Simulation summary

WC predicts that GaAl2B3N6 in P3m1 (+4.5% shear strain between [11-20] and [1-100]) has a hole conductivity effective mass (directional harmonic mean) of 0.723 mₑ, an E(ε) − E(0) of 7.168 meV atom⁻¹ and a τ_shear of 5.916 GPa.
PBEsol gives orthorhombic MgCd3S2Se2 in Amm2 ((010)-plane biaxial strain: -1.2%) a hole conductivity effective mass (directional harmonic mean) of 0.287 mₑ, an E(ε) − E(0) of 2.064 meV atom⁻¹ and a mean in-plane normal stress in the tension-positive convention of -0.972 GPa.
PBE+D3(BJ) predicts that InNbS4 in I-4 has a hole conductivity effective mass (directional harmonic mean) of 0.986 mₑ.
WC gives YAlO3 in R-3c a hole conductivity effective mass (directional harmonic mean) of 0.930 mₑ.
mBJ gives trigonal SnZnSeTe in P3m1 a hole conductivity effective mass (directional harmonic mean) of 0.429 mₑ.
PBE predicts that Na2Li3F5 in I4/mmm (+3% biaxial strain in the (001) plane, other dimensions held) (remark: doubtful) has a hole conductivity effective mass (directional harmonic mean) of 3.807 mₑ.
PBEsol gives monoclinic Ta3VN4O4 in Cm (in the unit cell of Ta3NbN4O4) (remark: doubtful) a hole conductivity effective mass (directional harmonic mean) of 1.230 mₑ.
PBEsol predicts that 8H-ZnS in P63mc (at 2 GPa) has a hole conductivity effective mass (directional harmonic mean) of 0.393 mₑ. In the lab, ZnS (phase not stated) at ambient pressure shows a hole mass of 0.59 m_e.
optB88-vdW predicts that orthorhombic MgCrO4 in Cmcm (-2% axial strain in the [001] direction) has a hole conductivity effective mass (directional harmonic mean) of 2.005 mₑ.
PBEsol predicts that CO2 in C2 (-4.5% biaxial strain in the (001) plane) (remark: doubtful) has a hole conductivity effective mass (directional harmonic mean) of 3.464 mₑ.
PBEsol gives Al5P3As2 in R3m a hole conductivity effective mass (directional harmonic mean) of 0.331 mₑ.
MS2 predicts that defect chalcopyrite HgGa2Se4 in I-4 has a hole conductivity effective mass (directional harmonic mean) of 0.272 mₑ.
PBEsol gives monoclinic LuScSi2O7 in C2 (shear strain of +1.8% between the [010] and [001] directions) (remark: doubtful) a hole conductivity effective mass (directional harmonic mean) of 3.011 mₑ.
LDA gives a nanosheet of MoS2 (strained +2.4% along both in-plane axes) a hole conductivity effective mass (directional harmonic mean) of 1.805 mₑ, an E(ε) − E(0) of 17.97 meV atom⁻¹ and an avg. in-plane σ2D (tension > 0) of 4.045 N/m.
r²SCAN gives orthorhombic tridymite (SiO2) in C222_1 (+1% axial strain in the [100] direction) (remark: doubtful) a hole conductivity effective mass (directional harmonic mean) of 2.235 mₑ.
PBE+D3 gives cubic ZnCd3Se4 in P-43m a hole conductivity effective mass (directional harmonic mean) of 0.172 mₑ.
LAK gives monoclinic TiSiO4 in C2 a hole conductivity effective mass (directional harmonic mean) of 1.605 mₑ.
mBJ predicts that Li2CdSnS4 in Pmn21 (+1.5% biaxial strain in the (010) plane) has a hole conductivity effective mass (directional harmonic mean) of 0.929 mₑ.
PBEsol predicts that LiZnP in F-43m (+0.75% uniaxial strain along [110]) has a hole conductivity effective mass (directional harmonic mean) of 0.219 mₑ, an E(ε) − E(0) of 0.314 meV atom⁻¹ and a tension-positive uniaxial stress of 0.985 GPa.
PBEsol predicts that tetragonal Li4NaF5 in I4/mmm (remark: doubtful) has a hole conductivity effective mass (directional harmonic mean) of 2.260 mₑ.
PBE predicts that monoclinic MgZn2O3 in Cm (-2% axial strain in the [010] direction) has a hole conductivity effective mass (directional harmonic mean) of 0.681 mₑ, an E(ε) − E(0) of 1.992 meV atom⁻¹ and a tension-positive uniaxial stress of -2.506 GPa.
PBEsol predicts that orthorhombic BaCaHf2O6 in Pmm2 (remark: doubtful) has a hole conductivity effective mass (directional harmonic mean) of 1.296 mₑ.
PBEsol gives GeSi4 in R3m (+2% uniaxial strain along [0001]) a hole conductivity effective mass (directional harmonic mean) of 0.186 mₑ, an E(ε) − E(0) of 4.362 meV atom⁻¹ and a tension-positive uniaxial stress of 3.393 GPa.
LDA predicts that LiPC2O6 in R32 has a hole conductivity effective mass (directional harmonic mean) of 3.175 mₑ.